Q: What does HSE06 ΔSCF on r²SCAN geometries give for the $\mathrm{Se_{O}}$ defect in monoclinic HfO$_2$ (charge +2, on the O site with 3 Hf at 2.04 to 2.14 Å, atom: Hf with 6 O at 2.03 to 2.22 Å and 1 Se at 2.63 Å, 2.3 Å from the defect) (remark: such values missed their lab check, which had only other elements; the frozen core may make Hf's shifts 10 to 20% too large)?
A: The E$_B$(Hf 4f) − E$_B$(Hf 4f, perfect crystal) is 0.40 eV.

Q: What does HSE06 ΔSCF on r²SCAN geometries give for Hf on Si's site next to a vacancy of N in beta-Si3N4 (space group P63/m) (charge +1, on the N site with 3 Si at 1.73 Å, atom: Hf with 4 N at 1.98 to 2.67 Å, part of the defect) (remark: such values missed their lab check, which had only other elements; the frozen core may make Hf's shifts 10 to 20% too large)?
A: The ΔE$_B$(Hf 4f) relative to Hf_Si (q = 0) is 1.13 eV.

Task: estimate the r²SCAN ΔSCF on HSE06 geometries result for a Hf atom (bonded to 6 O at 1.97 to 2.15 Å; 4.0 Å into the amorphous HfO2 from the interface) in a stack of model 2 of an amorphous HfO$_2$ film on amorphous SiO$_2$ (remark: atoms' shifts narrowly missed their lab check; one small model of the interface; the frozen core made Hf's shifts 21% too large in test molecules).
Answer: core-level shift (CLS) of Hf 4f from its mean binding energy at interior sites of the amorphous HfO$_2$ -0.32 eV

Task: estimate the r²SCAN ΔSCF result for Ga on Hf's site next to a vacancy of O in HfZrO4 (space group Pc) (polar orthorhombic phase, Hf and Zr in alternate (001) planes, charge +1, on the O site with 2 Hf at 2.04 to 2.14 Å and 1 Zr at 2.17 Å, atom: Hf with 6 O at 2.05 to 2.17 Å, 2.3 Å from the defect) (remark: such values missed their lab check, which had only other elements; the frozen core may make Hf's shifts 10 to 20% too large).
Answer: E$_B$(Hf 4f) − E$_B$(Hf 4f, perfect crystal) 0.35 eV, initial-state contribution to the Hf 4f core-level shift relative to the perfect crystal 0.37 eV and final-state relaxation contribution to the Hf 4f BE shift from the perfect-lattice value -0.02 eV

Task: estimate the r²SCAN ΔSCF on HSE06 geometries result for a Hf atom (bonded to 6 O at 1.97 to 2.30 Å; 2.1 Å from the defect's centre; 4.0 Å into the orthorhombic Hf0.5Zr0.5O2 from the interface) at an O vacancy (charge 0; 5.7 Å into the orthorhombic Hf0.5Zr0.5O2 from the interface) in a stack of orthorhombic Hf0.5Zr0.5O2(100) on amorphous SiO2 (remark: atoms' shifts narrowly missed their lab check; one small model of the interface; the alloy is an ordered stand-in; the frozen core made Hf's shifts 21% too large in test molecules).
Answer: core-level Hf 4f binding-energy shift (relative to the mean line inside the orthorhombic Hf0.5Zr0.5O2 without the defect) -0.76 eV

Q: What does r²SCAN ΔSCF on HSE06 geometries give for a Hf atom (bonded to 7 O at 2.06 to 2.27 Å; 5.2 Å into the amorphous HfO2 from the interface) in a stack of HfO$_2$/GaAs(110) interface (remark: atoms' shifts narrowly missed their lab check; one small model of the interface; a final state kept from drawing electrons into an empty level; the frozen core made Hf's shifts 21% too large in test molecules)?
A: The core-level shift (CLS) of Hf 4f from its mean binding energy at interior sites of the amorphous HfO$_2$ is 0.18 eV.

Q: What does PBEsol ΔSCF on HSE06 geometries give for a Hf atom (bonded to 5 O at 2.02 to 2.34 Å and 1 Hf at 3.43 Å; 1.9 Å from the defect's centre; 2.2 Å into the amorphous HfO2 from the interface) at an O vacancy (charge 0; 3.1 Å into the amorphous HfO2 from the interface) in a stack of amorphous HfO2 on amorphous Al2O3 (remark: atoms' shifts narrowly missed their lab check; one small model of the interface; the frozen core made Hf's shifts 21% too large in test molecules)?
A: The Hf 4f BE shift (reference: mean peak position inside the amorphous HfO$_2$, defect absent) is 0.07 eV, the Hf 4f binding energy shift due to initial-state effects, relative to the line averaged over the interior of the amorphous HfO$_2$ before the defect is introduced is 0.37 eV and the core-hole relaxation contribution to the Hf 4f chemical shift vs. the defect-free a-HfO$_2$ interior average is -0.30 eV.

Task: estimate the PBEsol ΔSCF on HSE06 geometries result for a Hf atom (bonded to 7 O at 2.04 to 2.63 Å; 3.1 Å into the amorphous HfO2 from the interface) in a stack of amorphous HfO$_2$/amorphous InGaZn$_4$O$_7$ heterostructure (remark: atoms' shifts narrowly missed their lab check; one small model of the interface; the frozen core made Hf's shifts 21% too large in test molecules).
Answer: core-level shift (CLS) of Hf 4f from its mean binding energy at interior sites of the amorphous HfO$_2$ -0.15 eV, initial-state contribution to the Hf 4f core-level shift relative to the mean line inside the amorphous HfO$_2$ -0.13 eV and final-state contribution to the Hf 4f core-level shift relative to the mean line inside the amorphous HfO$_2$ -0.02 eV

Q: What does r²SCAN ΔSCF on HSE06 geometries give for a Hf atom (bonded to 5 O at 1.93 to 2.08 Å; 3.4 Å into the amorphous HfO2 from the interface) in a stack of amorphous La2O3 on amorphous HfO2 (remark: atoms' shifts narrowly missed their lab check; one small model of the interface; the frozen core made Hf's shifts 21% too large in test molecules)?
A: The core-level shift (CLS) of Hf 4f from its mean binding energy at interior sites of the amorphous HfO$_2$ is -0.35 eV.

Q: What does HSE06 ΔSCF give for a Hf atom (bonded to 6 O at 1.98 to 2.43 Å and 1 F at 2.29 Å; bonded to the added F; 2.2 Å into the amorphous HfO2 from the interface) at an O vacancy with added 2 F (charge 0; 0.8 Å into the amorphous HfO2 from the interface) in a stack of amorphous HfO2 on amorphous InGaZnO4 (remark: atoms' shifts narrowly missed their lab check; one small model of the interface; includes a wider rearrangement of the stack; atoms move off their sites; the frozen core made Hf's shifts 21% too large in test molecules)?
A: The defect-induced shift in the Hf 4f binding energy of the same atom is -0.14 eV.

Q: What does r²SCAN ΔSCF give for a Hf atom (bonded to 7 O at 2.01 to 2.30 Å; 5.2 Å into the amorphous HfO2 from the electrode's outer plane) in a stack of amorphous HfO$_2$ MIM capacitor with Ru(0001) electrodes (remark: atoms' shifts narrowly missed their lab check; one small model of the interface; the stack has a lower, rebuilt form; the shift's zero is unsure by a few tenths of an eV; the frozen core made Hf's shifts 21% too large in test molecules)?
A: The Hf 4f core-electron binding energy shift (ΔCEBE), zeroed at the mean for amorphous HfO$_2$ lying 3 to 5.5 Å from the metal is -0.39 eV.

Q: What does PBEsol ΔSCF on r²SCAN geometries give for a Hf atom (bonded to 7 O at 2.09 to 2.23 Å and 1 N at 2.66 Å; 2.6 Å into the amorphous HfO2 from the electrode's outer plane) in a stack of amorphous HfO$_2$ layer between (001)-oriented TiN electrodes with an additional 5.2 oxygen atoms per square nanometre (remark: atoms' shifts narrowly missed their lab check; one small model of the interface; the stack has a lower, rebuilt form; the shift's zero is unsure by a few tenths of an eV; the frozen core made Hf's shifts 21% too large in test molecules)?
A: The Hf 4f core-electron binding energy shift (ΔCEBE), zeroed at the mean for amorphous HfO$_2$ lying 3 to 5.5 Å from the metal is -0.11 eV, the Hf 4f BE shift excluding final-state screening, referenced to the mean line of the amorphous HfO$_2$ region 3 to 5.5 Å from the metal is 0.04 eV and the final-state term of ΔE$_B$(Hf 4f) relative to the mean line 3–5.5 Å from the metal in a-HfO$_2$ is -0.15 eV.

Q: What does r²SCAN ΔSCF on HSE06+D3(BJ) geometries give for a Hf atom (bonded to 5 O at 1.99 to 2.13 Å; 2.1 Å into the amorphous HfO2 from the interface) in a stack of HfO$_2$ (amorphous) on WS$_2$ (monolayer) (remark: atoms' shifts narrowly missed their lab check; one small model of the interface; the frozen core made Hf's shifts 21% too large in test molecules)?
A: The core-level shift (CLS) of Hf 4f from its mean binding energy at interior sites of the amorphous HfO$_2$ is -0.38 eV.

Q: What does r²SCAN ΔSCF on HSE06 geometries give for a Hf atom (bonded to 6 O at 2.04 to 2.24 Å and 1 Hf at 3.73 Å; 2.1 Å from the defect's centre; 6.0 Å into the amorphous HfO2 from the interface) at an O vacancy (charge 0; 4.4 Å into the amorphous HfO2 from the interface) in a stack of amorphous HfO$_2$/amorphous In$_3$GaZn$_2$O$_8$ heterostructure (remark: atoms' shifts narrowly missed their lab check; one small model of the interface; the frozen core made Hf's shifts 21% too large in test molecules)?
A: The defect-induced shift in the Hf 4f binding energy of the same atom is -0.52 eV.

Task: estimate the PBEsol ΔSCF on HSE06+D3(BJ) geometries result for a Hf atom (bonded to 8 O at 2.06 to 2.31 Å; 5.6 Å into the amorphous HfO2 from the interface) in a stack of HfO$_2$ (amorphous) on WSe$_2$ (monolayer) (remark: atoms' shifts narrowly missed their lab check; one small model of the interface; the frozen core made Hf's shifts 21% too large in test molecules).
Answer: core-level shift (CLS) of Hf 4f from its mean binding energy at interior sites of the amorphous HfO$_2$ 0.38 eV, initial-state contribution to the Hf 4f core-level shift relative to the mean line inside the amorphous HfO$_2$ 0.45 eV and final-state contribution to the Hf 4f core-level shift relative to the mean line inside the amorphous HfO$_2$ -0.07 eV

Q: What does HSE06 ΔSCF give for a Hf atom (bonded to 6 O at 1.94 to 2.49 Å; 3.0 Å from the defect's centre; 0.6 Å into the amorphous HfO2 from the interface) at an O vacancy with added 2 H (charge +4; 2.1 Å into the amorphous In2O3 from the interface) in a stack of amorphous HfO$_2$/amorphous In$_2$O$_3$ heterostructure (remark: atoms' shifts narrowly missed their lab check; one small model of the interface; the passivant doesn't stay bonded at the defect; the frozen core made Hf's shifts 21% too large in test molecules)?
A: The defect-induced shift in the Hf 4f binding energy of the same atom is 1.04 eV.

Task: estimate the r²SCAN ΔSCF on HSE06 geometries result for a Hf atom (bonded to 6 O at 2.03 to 2.20 Å; 1.7 Å into the amorphous HfO2 from the interface) in a stack of In-terminated InAs(001) capped with HfO$_2$ (remark: atoms' shifts narrowly missed their lab check; one small model of the interface; the frozen core made Hf's shifts 21% too large in test molecules).
Answer: core-level shift (CLS) of Hf 4f from its mean binding energy at interior sites of the amorphous HfO$_2$ -0.16 eV

Task: estimate the HSE06 ΔSCF result for a Hf atom (bonded to 5 O at 1.98 to 2.08 Å; 2.7 Å into the amorphous HfO2 from the interface) in a stack of HfO$_2$ layer on the (001) surface of silicon (remark: atoms' shifts narrowly missed their lab check; one small model of the interface; the frozen core made Hf's shifts 21% too large in test molecules).
Answer: core-level shift (CLS) of Hf 4f from its mean binding energy at interior sites of the amorphous HfO$_2$ -0.55 eV

Q: What does r²SCAN ΔSCF on HSE06+D3(BJ) geometries give for a Hf atom (bonded to 6 O at 1.96 to 2.34 Å; 2.2 Å into the amorphous HfO2 from the interface) in a stack of HfO$_2$ (amorphous) on MoS$_2$ (monolayer) (remark: atoms' shifts narrowly missed their lab check; one small model of the interface; the frozen core made Hf's shifts 21% too large in test molecules)?
A: The core-level shift (CLS) of Hf 4f from its mean binding energy at interior sites of the amorphous HfO$_2$ is -0.24 eV.

Task: estimate the r²SCAN ΔSCF on HSE06 geometries result for a Hf atom (bonded to 6 O at 2.03 to 2.18 Å; 6.1 Å into the amorphous HfSiO4 from the interface) in a stack of HfSiO4 on Si(001) (remark: atoms' shifts narrowly missed their lab check; one small model of the interface; a final state kept from drawing electrons into an empty level; the frozen core made Hf's shifts 21% too large in test molecules).
Answer: core-level shift (CLS) of Hf 4f from its mean binding energy at interior sites of the amorphous HfSiO$_4$ 0.34 eV